First-principles data

Ga2Al5PAs6 in Cm, neutral P-on-Ga antisite (next to 3 As and 1 P), 28-atom cell, from the pure elements / HSE06 / formation energy E$_f$ 2.93 eV
Fe$_{13}$Ge$_3$ in Pm$\bar{3}$m, substitutional Cr impurity at the Fe site (Cr$_{\mathrm{Fe}}$) (site 2 of 4), 1 out of 26 / MACE-MPA-0 (machine-learned potential) / substitution energy 0.33 eV